rhenium osmium boride (Re<sub>5</sub>Os<sub>4</sub>B) (space group P6<sub>3</sub>/mmc, No. 194) / r2SCAN meta-GGA / net magnetization: 0.00 μ_B/atom
GaAl2V3O12 (space group P-1) / HSE06 hybrid DFT / net magnetization: 0.00 μ_B/atom
sodium calcium copper chloride (NaCaCuCl<sub>4</sub>) (space group Pnma, No. 62) / r2SCAN meta-GGA / net magnetization: 0.00 μ_B/atom
Bi2SnTe5 (space group Pm) / r2SCAN+rVV10 / net magnetization: 0.00 μ_B/atom
iron oxide (Fe<sub>2</sub>O<sub>3</sub>) (space group Imma, No. 74) / HSE06 hybrid DFT / net magnetization: 0.50 μ_B/atom; vs measured: Fe2O3 (maghemite (γ)): saturation moment per atom = 0.476 μB (0 K)
copper tungsten oxide (CuWO<sub>3</sub>) (space group P-4, No. 81) / r2SCAN meta-GGA / net magnetization: 0.00 μ_B/atom
CuNi2PtO5 (space group P2/m) / r2SCAN+U / net magnetization: 0.00 μ_B/atom
thallium scandium telluride (TlScTe<sub>2</sub>) (space group R-3m, No. 166) / r2SCAN meta-GGA / net magnetization: 0.00 μ_B/atom